Simulation summary

NbMoO3BrF4(001) slab [P-1] by r²SCAN+rVV10 → ionization potential 8.15 eV
Al2GeS(110) slab [I-42d] by r²SCAN+rVV10 → ionization potential 5.23 eV
Y2SiI2(0001) slab [P-3m1] by r2SCAN → ionization potential 4.78 eV
Ga2IrO6(10-11) slab [P321] by r2SCAN → ionization potential 6.91 eV
Fe3InO6(111) slab [Ia-3] by r²SCAN+U → ionization potential 6.27 eV
Ge6Sb(0001) slab [R-3m] by r2SCAN → ionization potential 4.67 eV
K3AsSe2S2(010) slab [Pnma] by r2SCAN → ionization potential 4.43 eV
brannerite-type MnV2O6(10-1) slab by r²SCAN+U → ionization potential 6.61 eV
VMoO5(001) slab [P4/n] by r2SCAN → ionization potential 6.51 eV
Li15Mn4O(PO4)3P4(001) slab [P-42m] by r2SCAN → ionization potential 2.95 eV
BiSbCl8(101) slab [Pnma] by r2SCAN → ionization potential 8.26 eV
CsScO2(010) slab [Cmce] by r2SCAN → ionization potential 3.96 eV
rhombohedral Bi2Se3 [R-3m], (0001) surface by r²SCAN+rVV10 → ionization potential 5.89 eV
Ba3Mn2As2Te2 [I4/mmm], (107) surface by r²SCAN+rVV10 → ionization potential 3.68 eV
Ca2SiO4(101) slab [P-42m] by r2SCAN → ionization potential 5.66 eV
SiO2(010) slab [C2/m] by r²SCAN+rVV10 → ionization potential 8.55 eV; vs observed: SiO2 (amorphous): ionisation energy 9.4 eV
Na2SiH6(0001) slab [P-3m1] by r2SCAN → ionization potential 3.96 eV
AgInS2(11-20) slab [R-3m] by r2SCAN → ionization potential 5.55 eV
Bi3CuO6(10-1) slab [P2/m] by r²SCAN+U+rVV10 → ionization potential 5.40 eV
Sc2CF2(0001) slab [P-3m1] by r²SCAN+rVV10 → ionization potential 4.98 eV
Zr2(CN2)N2(111) slab [P2_1/c] by r2SCAN → ionization potential 6.10 eV
Li5SbSe(10-10) slab [P6_3/mmc] by r2SCAN → ionization potential 3.24 eV
kappa-Al2O3(120) slab by r2SCAN → ionization potential 6.91 eV
chalcopyrite AgGaSe2(110) slab by r2SCAN → ionization potential 5.93 eV